1. orthorhombic FeB (iron boride) [Pnma, no. 62], -0.5% strain applied along the [001] axis: PBEsol longest Fe–X distance (X = first-shell neighbor) 2.126 Å, average transverse strain 0.155 %
2. cubic ordered Na0.25Li1.75O [P-43m, no. 215]: rSCAN formation energy -1.82 eV atom⁻¹
3. rhombohedral MgSrOS [R3m, no. 160], at 12 gigapascals: PBE (remark: doubtful) electron effective mass m* 0.36 m_e
4. orthorhombic NbWMo2Se8 (niobium tungsten molybdenum selenide) [Pmm2, no. 25], biaxially strained by +1.6% in the (010) plane: PBE+D3(BJ) V/N 20.6 Å3/atom
5. PbCdTe2 [P-6m2]: LDA (remark: doubtful) density of states N(E) averaged over approximately E_F ± 0.2 eV 0.325 states/eV per atom
6. tetragonal Al2AsBi [P-4m2, no. 115], lattice parameters set to Al2AsSb values: PBE bulk modulus K 62 GPa
7. K2NiF4-type SnBa2O4, biaxially strained by +1.5% in the (110) plane: PBE0@PBE calculated direct gap E_g,dir 5.247 eV
8. FeSeS [Pmn21], +1.2% biaxial strain in the (100) plane: TPSS calculated direct gap E_g,dir 1.141 eV